methylated a-SiO2 (SiOCH model) with 2.8 Si-CH3 and 1.4 OH per nm², tetrakis(dimethylamido)hafnium adsorbed on a full inhibitor layer of bis(dimethylamino)dimethylsilane (bound by SiMe2(NMe2)2 + H* → SiC4H12N* + C2H7N; 0.7 per nm²), cell footprint 1.45 nm², gas pressure set to 10 Pa by transition-state theory on HSE06-D3(BJ)//r2SCAN+rVV10 (remark: not checked against measurements; one patch of a glass that a learned potential made; the slab may have a lower form; with estimated vibrations) → log10 of the equilibrium site occupancy (fraction of sites) by the intact molecule at 250 °C, neglecting reactions -7.1